DFT (r2SCAN) predicts that the 12 O atoms (those within 4 Å of the defect) at interstitial H (charge -1; as H on metal; nearest metals Zn at 1.7 Å, Zn at 1.8 Å, Zn at 1.9 Å, Zn at 2.6 Å and Zn at 3.3 Å) in amorphous ternary oxide containing gallium and zinc in a mole ratio of 1 to 2 (remark: not checked against measurements; a learned potential made the glass; usually not the lowest form at this charge; without the cell's charged background, about 0.2 eV higher per unit of positive charge) has a mean initial-state O 1s binding-energy shift (relative to the same atoms without the defect) of -0.03 eV.
RPBE on r2SCAN geometries gives interstitial platinum in Ni3Si (space group Pm-3m, #221) (remark: not checked against measurements; it pushes an atom of Ni off its site) a solution energy (against bulk Pt) of 3.11 eV.
HSE06 on r2SCAN geometries predicts that an O atom (bonded to 1 In and 2 Ga; 3.42 Å from the defect) at an O vacancy (charge +2; the missing O was bonded to 2 In and 2 Ga; nearest metals Ga at 2.3 Å, Ga at 2.3 Å, In at 2.4 Å, In at 2.4 Å and In at 3.6 Å) in amorphous ternary oxide containing indium and gallium in a mole ratio of 2 to 1 (remark: such values missed their lab check; a learned potential made the glass) has a quadrupole coupling C_Q of ¹⁷O of 6.23 MHz.
PBE0-D3(BJ)/SMD//B3LYP-D4 gives the scission of the Si-N bond of Si(NH2)2(OH)-NHSiH3 (a Si3N4 model cluster) by HF2⁻ in aqueous solution (no further explicit waters, etchant at 1 mol/L, associative path) (remark: this method missed its lab check; in ωB97M-V/SMD it lies below a neighboring minimum, so is no barrier from that side; with so few waters the separated reactants lie too high, so the etchant seems too reactive) a Gibbs energy of the third transition state relative to the separated reactants (Si-N breaks, 25 °C) of 22.2 kJ/mol.
rev-vdW-DF2 gives monolayer AlSe (GaSe type) on monolayer HfSe2, parallel-stacked, AbC AbbA (anion positions in capital letters, lowest plane first, strained to remove the lattice mismatch) (remark: not checked against measurements; sensitive to the choice of valence shells) an interlayer spacing between the facing atomic planes of 3.112 Å.
harmonic transition-state theory on rev-vdW-DF2 predicts that acac_ad + CH3CH2OH_ad → Hacac_ad + CH3CH2O_ad on the (111) surface of Cu (Hacac: acetylacetone (enol), acac: acetylacetonate) (remark: this method missed its lab check on barriers; a lower minimum lies just before the saddle) has a log10 of the forward rate constant in s⁻¹ (200 °C, per site at unit coverages) of 11.7, a log10 of the forward rate constant in s⁻¹ (300 °C, per site at unit coverages) of 11.7 and a log10 of the forward rate constant in s⁻¹ (400 °C, per site at unit coverages) of 11.6.
DFT (r2SCAN) gives the P6₃mc phase of ZnO with 1.39% of its zinc atoms replaced by titanium (5.9×10²⁰ cm⁻³) (host at its undoped r2SCAN lattice constants, with an ordered array of neutral impurities) (remark: not checked against measurements) a change from spin-orbit coupling in the Fermi level's depth in the band (undoped host with as many electrons in rigid bands) of 0.001 eV.
PBEsol on r2SCAN geometries gives hafnium incorporated on the ruthenium sublattice in Ru2Al3 (space group I4/mmm, #139) (remark: not checked against measurements) a solution energy (against bulk Hf and bulk Ru) of 1.33 eV.
DFT (r2SCAN) gives an O atom (bonded to 1 In and 3 Zn; 3.23 Å from the defect) at an O vacancy with one H 6.8 Å away (charge +1; as H on metal; the missing O was bonded to 2 In, 1 Ga and 1 Zn; the metals nearest to the vacant site are Zn at 1.9 Å, In at 1.9 Å, Ga at 2.3 Å, In at 2.5 Å and In at 3.4 Å) in amorphous phase of In-Ga-Zn-O with 3:2:1 cation stoichiometry (remark: such values missed their lab check; a learned potential made the glass; includes a lasting rearrangement of the glass) a quadrupole coupling C_Q of ¹⁷O of -2.79 MHz and a field-gradient asymmetry η of 0.65.
LAK on r2SCAN geometries gives an In atom (bonded to 5 O; to 6 O without the defect; 2.61 Å from the defect) at an O vacancy (charge +2; the missing O was bonded to 2 In and 2 Ga; nearest metals Ga at 2.3 Å, In at 2.3 Å, Ga at 2.4 Å, In at 2.6 Å and Ga at 3.4 Å) in amorphous ternary oxide containing indium and gallium in a mole ratio of 3 to 1 (remark: such values missed their lab check, which had only other elements; a learned potential made the glass; includes a lasting rearrangement of the glass) a quadrupole coupling C_Q of ¹¹⁵In of -234 MHz.
RPBE on r2SCAN geometries predicts that Pt migration by the vacancy mechanism in W (space group Pm-3n) (on W's site, paired with a vacancy of W) (remark: not checked against measurements) has a migration barrier (in all three dimensions) of 3.39 eV, a top of the highest hop in which the guest moves (above the lowest guest-vacancy pair) of 2.77 eV and a solute-vacancy binding energy (positive if they attract) of 0.41 eV.
DFT-LDA predicts that polar orthorhombic (Pca21) ZrO2 with Ba on 3.12% of the cation sites and Nb on 6.25% of the cation sites (at zero stress, one Zr29Nb2BaO64 SQS realization, spatially uniform switching, roles of polar and spacer layers exchanged) (remark: not checked against measurements) has a switching barrier of 33.7 meV per formula unit, an energy of the reversed state relative to the start, with the dopants left in place of 0.0 meV per formula unit and a spontaneous polarization (half the charge switched along c) of 56.6 μC/cm².
RPBE//rev-vdW-DF2 gives the reaction HCOOH* → HCOO* + H* on Ru(0001) precovered with 1.3 dmbd per nm² (1.59 nm² cell, dmbd: 2,3-dimethylbutadiene) an activation barrier from the adsorbed reactant of 0.32 eV and a reverse activation barrier from the separately adsorbed products of 1.19 eV.
r2SCAN+rVV10//rev-vdW-DF2 gives the reaction Ir(CH2CHCHCH2)(Cp)* → Ir(cyclo[CCHCHCHCH])(CH2CHCHCH2)* + H* on Ir(100) (remark: this method puts whole depositions too far uphill; an adsorbate's ring lies on the surface, and has nearly left its metal) a reaction energy (each species adsorbed separately) of -4.60 eV.
DFT (r2SCAN) predicts that an O atom (bonded to 4 Zn; 3.14 Å from the defect) at an O vacancy holding one H (charge -1; as H on metal; the missing O was bonded to 1 In, 1 Ga and 2 Zn; nearest metals In at 2.0 Å, Zn at 2.0 Å, Zn at 2.1 Å, Ga at 2.2 Å and Zn at 3.4 Å) in amorphous In-Ga-Zn oxide (In:Ga:Zn = 1:1:2) (remark: not checked against measurements; a learned potential made the glass; metals trap two of the electrons, and in HSE06 such forms are almost never as stable as charge +1; without the cell's charged background, about 0.2 eV higher per unit of positive charge; with the core hole its sign may differ) has an initial-state O 1s binding-energy shift (relative to its element's mean in the defect-free film) of 0.06 eV and an initial-state O 1s binding-energy shift (relative to the same atom without the defect) of 0.01 eV.
DD-RSH-CAM predicts that bismuth incorporated on the magnesium sublattice in tetragonal MgF2 (remark: spin-orbit coupling matters here, and is left out; the host's gap may be too wide) has a transition level above valence band (+1/0) of 10.01 eV, a transition level below conduction band (+1/0) of 4.21 eV, a transition level above valence band (0/-1) of 11.24 eV, a transition level below conduction band (0/-1) of 2.97 eV, a transition level above valence band (-3/-4) of 13.10 eV and a transition level below conduction band (-3/-4) of 1.12 eV.